Computed values

Sc-W-Mo compound ScW2Mo (F-43m), (3 1 0) facet / DFT-r2SCAN / work function 3.64 eV
Er-Pd-Be compound Er2Pd6Be (Fm-3m), (1 1 1) facet / RPBE / adsorption energy of C by RPBE 3.68 eV / adsorption energy of CH3 by RPBE 0.97 eV / adsorption energy of C less that of CH3 by RPBE 2.71 eV
La2HgO2Te2 (P4_2/nmc), start: r²SCAN / GW (G0W0 from r²SCAN) / calculated band gap 1.82 eV
rubidium gadolinium scandium oxide Rb5Gd2Sc3O10 (Cmcm) / r²SCAN+rVV10 / calculated band gap 3.81 eV
Ru16Si16H (I4/mmm), no spin / DFT-r2SCAN / formation energy -0.56 eV per atom
cesium barium palladium selenide Cs5BaPd9Se12 (Cmme), (0 0 1) facet / RPBE (remark: relaxed again to a c axis 10% longer than its try's) / adsorption energy of OH by RPBE 1.72 eV
magnesium nickel oxide MgNi2O4 (I4_1/amd) / DFT-HSE06 (remark: the magnetic order is undecided) / largest atomic moment 0.86 μB / magnetisation 0.34 T / lead of parallel spins over the best other order 0.0 meV per magnetic atom
Hf-Ni-Cd-Al compound Hf15Ni29CdAl15 (I-4) / DFT-r2SCAN / density 9.71 g/cm³ / cohesive energy 5.36 eV/atom / states at Fermi level 0.696 per eV per atom
LaSCl (F-43m), (110) surface / r²SCAN+rVV10 / surface energy 0.57 J/m²
chalcopyrite AgInS2 (I-42d) / r²SCAN+rVV10 / bulk modulus 62 GPa; vs lab value: bulk modulus 54.1 GPa (chalcopyrite)
(3 0 1)-oriented CsScAl4CTe2Se4 surface (I-4m2) / DFT-r2SCAN (remark: perhaps lowered by a distortion) / surface energy 0.62 J/m²
Sr12Fe14O33 (I-4) / r²SCAN+U / volume 17.5 Å³ per atom
caustic soda (P2_1/c) / DFT-HSE06 / calculated least direct gap 5.78 eV
calcium bismuth sulfide Ca7Bi2S10 (P1), neutral S-site vacancy, S-rich / DFT-r2SCAN / formation energy 2.74 eV
SbAs3Se6 (P21/m), (10-2) surface / band alignment (HSE06, as a correction to r²SCAN+rVV10) / limiting margin for splitting neutral water by HSE06 at the most stable face -0.22 eV
TeSe3O (P1) / DFT-HSE06 / calculated least direct gap 2.11 eV / calculated band gap with spin-orbit coupling 1.71 eV
gallium aluminum nitride Ga2AlN3 (Cmc2_1), wavelength: 266, thickness: 1000, diameter: 30, bias: 2, gap: HSE06, bands: semilocal / a photodiode's simulation (drift-diffusion, with HSE06's gap and AMSET on r²SCAN's bands) / photodiode bandwidth 42.15 GHz / quantum efficiency at 266 nm 100 % / bandwidth-efficiency product 42.14 GHz / saturation current density 6519.2 A/cm²
Ho6ScSe8 (Fm-3m) / DFT-r2SCAN / density 7.60 g/cm³ / energy above competing phases 6 meV/atom / states at Fermi level 0.37 per eV per atom
KZnHTe (P2_1/m) / r²SCAN+rVV10 / bulk modulus 16 GPa
radium magnesium molybdenum oxide Ra2MgMoO6 (Fm-3m) / DD-r²SCANH with spin-orbit coupling / calculated band gap 4.14 eV
NaHgZn2InTe5 (P2_12_12_1) / r²SCAN+rVV10 / shear modulus 17 GPa / Young's modulus 43 GPa
magnesium beryllium aluminum nitride MgBe2Al2N4 (P-3m1) / DFT-HSE06 / calculated band gap 4.04 eV
HfTi3PtB7 (P-3m1) / DFT-r2SCAN / volume 9.8 Å³ per atom
CsPb26Se26F (Fm-3m) / DFT-r2SCAN / bulk modulus 48 GPa